## amorphous Ga-Zn-O with Ga:Zn = 1:2, Ga atom (with a share of the trapped electrons; neighbours O at 1.88, 1.89 and 1.96 Å; nearest metal Zn at 2.46 Å; 2.29 Å from the defect) at interstitial H (charge -1; as a hydroxyl; nearest metals Ga at 2.3 Å, Zn at 2.3 Å, Zn at 2.4 Å, Zn at 2.6 Å and Zn at 2.7 Å)
LAK ΔSCF on r2SCAN geometries results
remark: not checked against measurements; a learned potential made the glass; metals trap two of the electrons, and in HSE06 such forms are almost never as stable as charge +1; includes a lasting rearrangement of the glass; without the cell's charged background, about 0.2 eV higher per unit of positive charge
core-level Ga 2p binding-energy shift (relative to its element's mean in the defect-free film): -0.63 eV

## w-AlN:B with B at 25% of cation sites, located in every other (0001) cation plane, stress-free, Al36B12N48 cell
r2SCAN results
static permittivity perpendicular to c (at fixed strain): 9.63
static permittivity along c (at fixed strain): 9.63

## hydroxylated TiO2(001) (anatase), 4.7 terminal OH nm⁻², etch step *Ti + *OH + HBr(g) → *Ti-Br + H2O(g) (HBr turning OH into H2O), 1.28 nm² cell
HSE06-D3(BJ)//r2SCAN+rVV10 results
remark: not checked against measurements
adsorption energy before reaction (negative if bound): -0.48 eV
reaction energy (from the separated reactants to the separated products): 1.24 eV
reaction energy (from the separated reactants to the adsorbed products, before desorption): -0.64 eV

## a-Al2O3/a-In3GaZn2O8 stack, O atom (bonded to 1 Ga at 1.84 Å, 1 Zn at 2.01 Å and 2 In at 2.24 to 2.30 Å; 4.9 Å into the amorphous In3GaZn2O8 from the interface) in a stack
PBEsol ΔSCF on HSE06 geometries results
remark: atoms' shifts narrowly missed their lab check; one small model of the interface
core-level O 1s binding-energy shift (relative to the mean line inside the amorphous In3GaZn2O8): 0.49 eV
initial-state part of the O 1s shift (relative to the mean line inside the amorphous In3GaZn2O8): 0.39 eV
final-state (screening) part of the O 1s shift (relative to the mean line inside the amorphous In3GaZn2O8): 0.10 eV

## fragmentation of adsorbed SiHN(CH3)2 into N(CH3)2 and SiH adspecies on Si-terminated NiSi2(111)
RPBE//rev-vdW-DF2 results
remark: not checked against measurements
reaction energy (each species adsorbed separately): -0.12 eV

## gas-phase dissociation InMe2(AsH3)⁻ → InMe2⁻ + AsH3
ωB97M-V//ωB97X-D3(BJ) results
remark: not checked against measurements
dissociation energy at 0 K: 0.14 eV

## InGaZnO4 quenched into the amorphous state at 270 K ps⁻¹, O atom (bonded to 3 In and 1 Ga; 2.75 Å from the defect) at an O vacancy (charge 0; the missing O was bonded to 2 In and 2 Zn; nearest metals Zn at 1.7 Å, In at 1.9 Å, In at 2.1 Å, Zn at 2.6 Å and Zn at 3.2 Å)
r2SCAN results
remark: not checked against measurements; a learned potential made the glass; with the core hole its sign may differ
initial-state O 1s binding-energy shift (relative to its element's mean in the defect-free film): 0.93 eV
initial-state O 1s binding-energy shift (relative to the same atom without the defect): 0.10 eV

## alpha-quartz SiO2 (space group P3221), B on Si's site next to Mg on Si's site, charge -2, spin 1/2, about C1 symmetry, nucleus: O with 1 B at 1.46 Å and 1 Si at 1.59 Å, 2.31 Å from the atom with the most spin
r2SCAN on HSE06 geometries results
remark: in a test radical the isotropic part was over 25% off the all-electron value
isotropic ¹⁷O hyperfine coupling a: -5.79 MHz
axial ¹⁷O hyperfine coupling b (A∥ = a + 2b): -12.0 MHz

## bare, unpassivated (110) RuAl, surface Ru atom (bonded to 6 Al and 4 Ru, and to Cl of the adsorbate; 0.1 Å above the adsorbate-free surface's top heavy atom; one of 2 alike) beside intact adsorbed SOCl2, coverage 1.00 per nm²
PBEsol ΔSCF on r2SCAN+rVV10 geometries results
remark: its lab check passed, but had no case like this; partly dissociated, with a bond stretched by over 18%; its calibration, in a metal, may not carry over; at best metastable, as a reacted form is lower
core-level Ru 3d5/2 binding energy (from the Fermi level, calibrated to one measured line): 278.79 eV

## Si-N bond breaking by H2O (aqueous, Si3N4 cluster model Si(NHSiH3)F2-NHSiH3), 3 further explicit waters, in pure water, associative path
PBE0-D3(BJ)/SMD//B3LYP-D4 results
remark: this method missed its lab check; in ωB97M-V/SMD it lies below a neighboring minimum, so is no barrier from that side
Gibbs energy of the second transition state relative to the separated reactants (H transfer, 25 °C): 29.3 kJ/mol
Gibbs energy of the third transition state relative to the separated reactants (H transfer, 25 °C): 26.7 kJ/mol

## H-covered Ge(111), reaction Si2H6(g) + H* → Si2H5* + H2(g) (exchange with a surface group; the molecule's Si atom gives one of its own H atoms to the leaving group, and takes the surface's) at a surface Ge atom, 1.25 nm² cell
r2SCAN+rVV10 results
zero-point correction to the activation barrier (from the adsorbed state): -0.11 eV
zero-point correction to the transition-state energy (relative to the separated reactants): -0.09 eV
zero-point correction to the adsorption energy before reaction: 0.02 eV
zero-point correction to the reaction energy (from the separated reactants to the separated products): -0.10 eV

## amorphous In-Ga-Zn oxide (In:Ga:Zn = 4:2:3), O atom (bonded to 2 In, 2 Ga and 1 Zn; 3.41 Å from the defect) at interstitial H (charge +1; as a hydroxyl; nearest metals Ga at 2.5 Å, In at 2.5 Å, In at 2.6 Å, Ga at 2.7 Å and In at 2.8 Å)
LAK on r2SCAN geometries results
remark: such values missed their lab check; a learned potential made the glass
quadrupole coupling C_Q of ¹⁷O: -2.60 MHz

## 4H-silicon carbide (space group P6_3mc), O_i-Al_Si, 4H polytype, charge 0, spin 1/2, on the quasi-cubic site of Si, about Cs symmetry, nucleus: Al with 1 O at 1.86 Å and 4 C at 1.93 to 2.36 Å, part of the defect, 2.36 Å from the atom with the most spin
DD-PBE0 on HSE06 geometries results
quadrupole coupling eQVzz/h of ²⁷Al: 20.4 MHz
net spin on the atom (in its Voronoi cell): 0.016 electrons

## MeSH adsorbed on W(110), with half a layer of O in threefold hollows (2×1), coverage 0.88 per nm², intact
vdW-DF2 results
remark: at best metastable, as a reacted form is lower in r2SCAN+rVV10
shortest bond from adsorbate S to surface W: 2.75 Å

## Ru(cyclo[C(CHCH3)CHCHCHCH])(EtCp) adsorbed on Ru(0001)
r2SCAN+rVV10//rev-vdW-DF2 results
remark: the same calculation in rev-vdW-DF2 missed its lab check
formation energy (against Ru(s), CH4(g) and H2(g)): 12.53 eV

## ordered Ga0.125Al0.875N (space group Cm), Si_i defect, an ordered alloy, with the pure elements as reservoirs
HSE06 results
remark: a lower state may be missing; not checked against measurements
formation energy with Fermi level in mid gap: 7.43 eV
most stable charge with Fermi level in mid gap: 2 e
formation energy with Fermi level at valence band top (charge +4): -2.22 eV
formation energy with Fermi level at valence band top (charge +2): 2.20 eV
formation energy with Fermi level at valence band top (charge 0): 9.03 eV
formation energy with Fermi level at valence band top (charge -1): 13.21 eV

## MgSiO3 glass, reaction Si-O + H2O → Si-OH + H-O of one molecule with one Si-O bond, at one 1.71 Å bond picked for a low product, with the attacked Si bonded to 4 O, and the leaving O to 2 Si and 1 Mg at angles of 112° and 112° to the bond
r2SCAN+rVV10 results
remark: this method missed its lab check on reaction energies; a learned potential made the glass; other bonds change too; the search is unsure in glasses with a metal; counted from a lower form of the glass
free energy of reaction (each gas at 1 bar, 25 °C): -0.40 eV
free energy of reaction (each gas at 1 bar, 400 °C): 0.25 eV
free energy of reaction (each gas at 1 bar, 900 °C): 1.07 eV

## LiTaO3 (space group R3c), LiNbO3-type structure, in shear on (0001) along [1-100], other stresses relaxed
r2SCAN results
strain energy (at 1.4% shear strain): 0.6 meV/atom
strain energy (at 3.5% shear strain): 3.8 meV/atom
strain energy (at 7% shear strain): 14.4 meV/atom
strain energy (at 10.5% shear strain): 30.1 meV/atom
strain energy (at 12.2% shear strain): 39.2 meV/atom
strain energy (at 14% shear strain): 48.7 meV/atom

## titanium monosilicide (TiSi) (space group Pnma), (111) facet, outer planes as cut: Si/Ti/Si/Ti at depths of 0.0/0.6/0.8/1.0 Å, axes: 6.5 × 3.6 × 5.0 Å
r2SCAN+rVV10//rev-vdW-DF2 results
remark: not checked against measurements
surface energy: 2.19 J/m²

## gaseous AuF2⁺, triplet, cation of: gold difluoride
ωB97X-D3(BJ) results
zero-point energy: 0.098 eV

## third transition state in the aqueous cleavage of the Ge-Cl bond of Ge(OH)3-Cl by water, 3 further explicit waters, in pure water, associative path; at this point: Ge-Cl breaks
B3LYP-D4/C-PCM results
Ge-Cl distance (bond to the leaving group): 2.775 Å
magnitude of the imaginary frequency: 71 cm-1

## amorphous HfO2 with 6.7 OH/nm², reaction O-H* + Ru(EtCp)2 → O-Ru(EtCp)* + EtCpH (Ru(EtCp)2 = bis(ethylcyclopentadienyl)ruthenium) at a full inhibitor layer of butylphosphonic acid (bound by BuPO3H2 + OH* → PC4H10O3* + H2O; 3.3 per nm²), 1.19 nm² cell, gas at 10 Pa
transition-state theory on rev-vdW-DF2//r2SCAN+rVV10 results
remark: not checked against measurements; one patch of a glass that a learned potential made; with estimated vibrations
log10 of the rate constant of the reaction from the adsorbed state in s⁻¹ (250 °C): -22.4

## gas-phase reaction GeH3(NiPr2) → GeH4 + iPrN=CMe2
r2SCAN-D4//PBE0-D3(BJ) results
remark: not checked against measurements
activation enthalpy at 298 K (one step): 277.9 kJ/mol

## Nb on Hf's site beside a vacancy of S in free-standing monolayer 1T-HfS2
dielectric-dependent range-separated hybrid r2SCAN results
remark: such values missed their lab check
transition level above valence band (0/-1): 2.83 eV
transition level below conduction band (0/-1): 0.22 eV
transition level relative to the vacuum level (0/-1): -4.66 eV